Compound; Method; Sb-C bond length to the leaving ligand in the reactant [Å]; Total Wiberg-Mayer bond order to the leaving ligand; Relaxed force constant of the dissociating bond [N/m]; Q_Bader(L), L = leaving ligand, reactant geometry [e]; D_e (frozen fragment geometries) [kJ mol⁻¹]
gas-phase reaction SbH2Me → SbH2 + Me; PBE0-D3(BJ); 2.161; 0.98; 206; -0.32; 282
gas-phase reaction Sb(tBu)Cl2 → SbCl2 + tBu; PBE0-D3(BJ); 2.187; 0.85; 172; -0.24; 246
gas-phase reaction SbEt3 → SbEt2 + Et; PBE0-D3(BJ); 2.174; 0.93; 194; -0.34; 275